Formula & Symmetry & Method & Result \\
\hline
Ti6GaSn & Pm-3 & r²SCAN & total magnetic moment per atom 0.85 μ_B/atom \\
FrReF8 & P4/nmm & r²SCAN & V/N 16.6 A^3/atom \\
ZrTi2Ni4As4 & Pm & r²SCAN & (ρλ)_max (worst transport axis) 98.5 ×10⁻¹⁶ Ω m² \\
SbF4 & P21/c & r²SCAN & electronic band gap at the r2SCAN level without SOC 4.08 eV \\